{"compound": "an N dangling bond (backed by two Si) near the interface of Si3N4 on the polar faces of Al0.25Ga0.75N", "system": "2.4 Å into the amorphous Si3N4 from interface 2, the N face, (000-1), of Al0.25Ga0.75N against Si3N4, total charge 0, reaction: N-H + H′2 → N-H′ + HH′", "method": "HISS", "remark": "one path at one site in one model; an end point may not be fully relaxed; not checked against measurements", "energy of the initial state relative to the neutral passivated site alone and H2 in the gas [eV]": 0.33}
{"compound": "a Si dangling bond (backed by one Ge, one O and one Si) near the interface of SiO2 on Si0.5Ge0.5(001) strained to Si", "system": "0.7 Å into the Si0.5Ge0.5 from interface 2, total charge 0, reaction: Si-H + H′2 → Si-H′ + HH′", "method": "r2SCAN+rVV10", "remark": "one path at one site in one model; the reactants have a lower arrangement; the same calculation in HSE06 missed its lab check", "energy of the initial state relative to the neutral passivated site alone and H2 in the gas [eV]": 0.56}
{"compound": "Si dangling-bond defect with mixed Si2O back-bonding near the Si(001)-SiO2 interface (model 3)", "system": "0.7 Å into the Si from interface 2, total charge 0, reaction: Si-H + H′2 → Si-H′ + HH′", "method": "HISS", "remark": "one path at one site in one model; the same calculation in HSE06 missed its lab check", "energy of the initial state relative to the neutral passivated site alone and H2 in the gas [eV]": 0.74, "energy of the transition state relative to the neutral passivated site alone and H2 in the gas [eV]": 2.39}